First-principles data

the gas-phase protolysis SiH3N(CH3)2 + HBr → SiH2BrN(CH3)2 + H2 by ωB97X-D3(BJ) -> r_Si–Br (new bond in product 1) 2.24 angstrom, Mayer bond order of the new Si-Br bond in the first product 1.09, Hirshfeld charge q(Si) in the first product 0.35 e, newly formed H–H bond length in the second product 0.76 angstrom, MBO(H–H) for the new bond in product 2 1.00
transition state for the gas-phase protolysis reaction SiBr4 + (CH3)2NNH2 → SiBr3NHN(CH3)2 + HBr, singlet path by ωB97X-D3(BJ) -> d(Si–Br) of the breaking bond 3.06 angstrom, MBO of the breaking Si–Br bond 0.32, d(H–N) of the breaking bond 1.07 angstrom, MBO of the breaking H–N bond 0.76, distance between the Si and N atoms of the bond being made 1.85 angstrom, BO_Mayer(Si–N) of the forming bond 0.94